{"formula": "rhombohedral Ga₂In₂As₃Sb", "sg": "R3m, No. 160", "xc": "v2-sregTM", "density of electronic states g(E) within roughly 0.2 eV on either side of the Fermi level [states/eV per atom]": 0.029}
{"formula": "Pd3InSnSe2", "sg": "R-3m", "xc": "DFT-r2SCAN", "density of electronic states g(E) within roughly 0.2 eV on either side of the Fermi level [states/eV per atom]": 0.543}
{"formula": "cubic NbHfF₆", "sg": "Fm3̄m, No. 225", "xc": "vdW-DF3-opt2", "remark": "doubtful: a missing or small moment may come from starting with too little spin, or none", "density of electronic states g(E) within roughly 0.2 eV on either side of the Fermi level [states/eV per atom]": 1.296}
{"formula": "trigonal LaMg₂S₃", "sg": "P3̄m1, No. 164", "xc": "DFT-HSE06", "density of electronic states g(E) within roughly 0.2 eV on either side of the Fermi level [states/eV per atom]": 0.222}
{"formula": "rhombohedral GaCo₃Sc₂", "sg": "R3̄m, No. 166", "xc": "rVV10", "density of electronic states g(E) within roughly 0.2 eV on either side of the Fermi level [states/eV per atom]": 1.266}
{"formula": "tetragonal RhNb", "sg": "P4/mmm, No. 123", "case": "biaxial ε_∥ = +0.8%, (100) plane", "xc": "SCAN", "density of electronic states g(E) within roughly 0.2 eV on either side of the Fermi level [states/eV per atom]": 0.779, "average electron speed at the Fermi level [10⁵ m/s]": 6.363, "ΔE vs. the undeformed cell [meV/atom]": 2.521, "⟨σ_∥⟩ (tension positive) [GPa]": 4.008}
{"formula": "cubic BiPdCa", "sg": "F4̄3m, No. 216", "xc": "AM05", "density of electronic states g(E) within roughly 0.2 eV on either side of the Fermi level [states/eV per atom]": 0.720, "average electron speed at the Fermi level [10⁵ m/s]": 4.644}
{"formula": "L12 Rh₃Ta", "sg": "Pm3̄m, No. 221", "case": "uniaxial [001] strain of +2.4%, laterally clamped", "xc": "DFT-PBEsol", "density of electronic states g(E) within roughly 0.2 eV on either side of the Fermi level [states/eV per atom]": 0.547, "average electron speed at the Fermi level [10⁵ m/s]": 5.160, "ΔE vs. the undeformed cell [meV/atom]": 11.46, "uniaxial stress σ (positive in tension) [GPa]": 10.44}
{"formula": "Zr3RhCu2Al3", "sg": "P-62m", "xc": "rMS-RPBEl", "density of electronic states g(E) within roughly 0.2 eV on either side of the Fermi level [states/eV per atom]": 0.771}
{"formula": "tetragonal Cu₂RhSc", "sg": "P4/mmm, No. 123", "xc": "TM", "density of electronic states g(E) within roughly 0.2 eV on either side of the Fermi level [states/eV per atom]": 0.200}
{"formula": "hexagonal Ir₃EuB₂", "sg": "P6/mmm, No. 191", "xc": "PBEsol+SOC", "density of electronic states g(E) within roughly 0.2 eV on either side of the Fermi level [states/eV per atom]": 1.016, "highest spin magnetic moment among all atomic sites [μ_B]": 6.415, "maximum absolute site-resolved orbital moment m_orb [μ_B]": 0.603}
{"formula": "orthorhombic Ti₂N", "sg": "Pnnm, No. 58", "case": "in the unit cell of Hf₂N", "xc": "DFT-PBEsol", "density of electronic states g(E) within roughly 0.2 eV on either side of the Fermi level [states/eV per atom]": 0.616}
{"formula": "tetragonal ZrScY", "sg": "I4mm, No. 107", "xc": "DFT-HSE06", "density of electronic states g(E) within roughly 0.2 eV on either side of the Fermi level [states/eV per atom]": 1.205, "average electron speed at the Fermi level [10⁵ m/s]": 2.776}
{"formula": "rhombohedral SnLa₂Te", "sg": "R3̄m, No. 166", "xc": "PBEsol+SOC", "density of electronic states g(E) within roughly 0.2 eV on either side of the Fermi level [states/eV per atom]": 0.301}
{"formula": "orthorhombic W₂Mo", "sg": "Cmme, No. 67", "case": "in the unit cell of TaW₂", "xc": "DFT-r2SCAN", "density of electronic states g(E) within roughly 0.2 eV on either side of the Fermi level [states/eV per atom]": 0.473, "free-carrier plasma energy averaged over all directions [eV]": 7.166, "orientation-averaged ρλ product [10⁻¹⁶ Ω m²]": 8.619}
{"formula": "tetragonal Al₃Rh₂Mn", "sg": "P4/mmm, No. 123", "case": "+3% (110) biaxial strain, out-of-plane dimension fixed", "xc": "DFT-PBEsol", "density of electronic states g(E) within roughly 0.2 eV on either side of the Fermi level [states/eV per atom]": 0.453, "spin polarization around the Fermi energy [%]": -17.46, "highest spin magnetic moment among all atomic sites [μ_B]": 2.104, "ΔE vs. the undeformed cell [meV/atom]": 27.24, "⟨σ_∥⟩ (tension positive) [GPa]": 10.17}
{"formula": "orthorhombic GaLa₅", "sg": "Cmmm, No. 65", "xc": "DFT-HSE06", "density of electronic states g(E) within roughly 0.2 eV on either side of the Fermi level [states/eV per atom]": 1.011}
{"formula": "rhombohedral ordered Sn₀.₈₇₅Si₀.₁₂₅", "sg": "R3m, No. 160", "case": "biaxial ε_∥ = -0.75%, (112̄0) plane", "xc": "optB88-vdW", "density of electronic states g(E) within roughly 0.2 eV on either side of the Fermi level [states/eV per atom]": 0.079}
{"formula": "orthorhombic Sc₄As₃Se", "sg": "Cmmm, No. 65", "case": "in the unit cell of Sc₄Sb₃Se", "xc": "DFT-r2SCAN", "density of electronic states g(E) within roughly 0.2 eV on either side of the Fermi level [states/eV per atom]": 0.342}
{"formula": "cubic AlYLaCd", "sg": "F4̄3m, No. 216", "case": "in the unit cell of MgLaYAl", "xc": "DFT-HSE06", "density of electronic states g(E) within roughly 0.2 eV on either side of the Fermi level [states/eV per atom]": 0.544, "average electron speed at the Fermi level [10⁵ m/s]": 4.301}
{"formula": "orthorhombic HfY₂N", "sg": "Immm, No. 71", "case": "in the unit cell of Sc₂HfN", "xc": "r2SCAN+D3(BJ)", "density of electronic states g(E) within roughly 0.2 eV on either side of the Fermi level [states/eV per atom]": 0.820, "average electron speed at the Fermi level [10⁵ m/s]": 3.387}
{"formula": "tetragonal MgZr₂", "sg": "I4/mmm, No. 139", "case": "in the unit cell of Zr₂Cd", "xc": "LDA+SOC", "density of electronic states g(E) within roughly 0.2 eV on either side of the Fermi level [states/eV per atom]": 0.979, "average electron speed at the Fermi level [10⁵ m/s]": 2.989}
{"formula": "tetragonal SnCuY", "sg": "P4/nmm, No. 129", "xc": "WC", "density of electronic states g(E) within roughly 0.2 eV on either side of the Fermi level [states/eV per atom]": 0.328}
{"formula": "tetragonal CuLaP", "sg": "I4₁md, No. 109", "case": "in the unit cell of LaRhP", "xc": "HSE12s", "density of electronic states g(E) within roughly 0.2 eV on either side of the Fermi level [states/eV per atom]": 0.571}